formula, symmetry, system, method, remark, result
ordered TiVGe₀.₅Si₀.₅, "P4mm, no. 99", "Hf_{V}, on 1 of 8 sublattice sites", SG4, -, density of states N(E) averaged over approximately EF ± 0.4 eV 0.647 states/eV per atom
KEuSiS₄, "P2₁/m, no. 11", -, DFT (r2SCAN), -, density of states N(E) averaged over approximately EF ± 0.4 eV 0.423 states/eV per atom; spin polarization ratio near the Fermi energy 70.02 %; largest local magnetic moment (spin contribution) 6.191 μB
ordered Re₃Fe₃Al₀.₅Ga₁.₅, "Fmm2, no. 42", -, optPBE-vdW, -, density of states N(E) averaged over approximately EF ± 0.4 eV 0.955 states/eV per atom; spin polarization ratio near the Fermi energy -14.78 %; largest local magnetic moment (spin contribution) 2.351 μB
ordered Hf₀.₅Zr₀.₅Ta₂AlC₄, "P1, no. 1", -, DFT (LDA), -, density of states N(E) averaged over approximately EF ± 0.4 eV 0.192 states/eV per atom
TiPd5Sb, P4/mmm, -, r2SCAN+D3(BJ), -, density of states N(E) averaged over approximately EF ± 0.4 eV 0.605 states/eV per atom
ordered TiCuAl₅.₅Ga₀.₅, "P1, no. 1", small pair separation, DFT-PBEsol, -, density of states N(E) averaged over approximately EF ± 0.4 eV 0.354 states/eV per atom
LaCoC, "P4₂/mmc, no. 131", "neutral V_{Co}, 24-site supercell", DFT (LDA), -, density of states N(E) averaged over approximately EF ± 0.4 eV 0.703 states/eV per atom
TiMn₂S₆, "P3̄m1, no. 164", "Cl_{S} (site 2 of 3), on 1 of 24 sublattice sites", optB88-vdW+U, -, density of states N(E) averaged over approximately EF ± 0.4 eV 0.284 states/eV per atom; spin polarization ratio near the Fermi energy 61.39 %; total spin moment ms of the cell 25.03 μB; largest local magnetic moment (spin contribution) 3.775 μB
V₆Mo₅Ir, "Immm, no. 71", -, r2SCAN+D3(BJ)+SOC, -, density of states N(E) averaged over approximately EF ± 0.4 eV 0.560 states/eV per atom
Sc2Zn3Al, P63/mmc, "neutral Al-on-Sc antisite, 36-atom cell", DFT (r2SCAN), -, density of states N(E) averaged over approximately EF ± 0.4 eV 0.651 states/eV per atom
YCu₃Ga₂, "Cmmm, no. 65", -, DFT (r2SCAN), -, density of states N(E) averaged over approximately EF ± 0.4 eV 0.350 states/eV per atom
Ti₂GaSn₃, "Pm, no. 6", -, DFT-PBEsol, -, density of states N(E) averaged over approximately EF ± 0.4 eV 0.452 states/eV per atom
α-Sn, Fd-3m, "Cr substituting for Sn, 1 in 32", hybrid DFT (HSE06), -, density of states N(E) averaged over approximately EF ± 0.4 eV 0.156 states/eV per atom; largest local magnetic moment (spin contribution) 3.925 μB
Ta₃MoS₆Se₂, "Imm2, no. 44", "Sb_{S} (site 2 of 3), on 1 of 12 sublattice sites", r2SCAN+SOC, -, density of states N(E) averaged over approximately EF ± 0.4 eV 0.492 states/eV per atom
La₈Ru₃Pt₂, "P1̄, no. 2", "neutral La_{Ru} (7-fold site), 26-site supercell", DFT (r2SCAN), -, density of states N(E) averaged over approximately EF ± 0.4 eV 0.856 states/eV per atom
Y₅Hf₃As₈, "R3̄m, no. 166", -, TM, -, density of states N(E) averaged over approximately EF ± 0.4 eV 0.311 states/eV per atom
ordered Ge₁.₅Si₂.₅C₃, "P1, no. 1", "N_{C} (site 6 of 6), on 1 of 12 sublattice sites", DFT-PBEsol, -, density of states N(E) averaged over approximately EF ± 0.4 eV 0.112 states/eV per atom
Y10In3Te3, P-62m, "neutral In vacancy, 32-atom cell", BEEF-vdW, -, density of states N(E) averaged over approximately EF ± 0.4 eV 0.919 states/eV per atom
Ta₅W₅Mo₂, "C2/m, no. 12", -, r2SCAN-L, -, density of states N(E) averaged over approximately EF ± 0.4 eV 0.599 states/eV per atom
CaCuO2, P4/mmm, "Se substituting for O, 1 in 16", DFT (LDA), -, density of states N(E) averaged over approximately EF ± 0.4 eV 0.245 states/eV per atom
A15 Nb3Pt, Pm-3n, "Pd substituting for Nb, 1 in 24", DFT-PBEsol, -, density of states N(E) averaged over approximately EF ± 0.4 eV 0.988 states/eV per atom
Mg₂Pt₅Au, "Pbam, no. 55", "neutral V_{Au}, 32-site supercell", SCAN+rVV10, -, density of states N(E) averaged over approximately EF ± 0.4 eV 0.691 states/eV per atom
TaMoIr3Co3, Amm2, -, HSE12, "doubtful: the cells may be in different spin or electronic states, so their differences needn't come from the stated change", density of states N(E) averaged over approximately EF ± 0.4 eV 0.301 states/eV per atom
Fe₂PtNiN, "P4/mmm, no. 123", "Pd_{Ni}, on 1 of 6 sublattice sites", DFT-PBEsol, -, density of states N(E) averaged over approximately EF ± 0.4 eV 0.826 states/eV per atom; spin polarization ratio near the Fermi energy -52.37 %; total spin moment ms of the cell 36.38 μB; largest local magnetic moment (spin contribution) 2.458 μB